O-vacancy–F complex near the interface of SiO$_2$ on the basal polar faces of 4H-SiC, 5.0 Å into the a-SiO$_2$ from interface 1, (0001) Si face of 4H-SiC in contact with SiO$_2$
functional: r2SCAN meta-GGA
remark: one site in one model; shallow levels aren't counted
stable charge with the Fermi level at the VBM of 4H-SiC: 1 e
stable charge with the Fermi level at the CBM of 4H-SiC: 0.00 e